baddeleyite-type HfO₂, W interstitial defect (Wᵢ), charge +3, spin 1/2, about C1 symmetry, nucleus: Hf with 7 O at 2.07 to 2.21 Å, 2.85 Å from the atom with the most spin / DD-PBE0 on HSE06 geometries (remark: hardly checked against measurements for such a metal; the isotropic part lacks core polarization) / isotropic component of the ¹⁷⁷Hf hyperfine tensor: -0.85 MHz / b(¹⁷⁷Hf) in A∥ = a + 2b: 4.31 MHz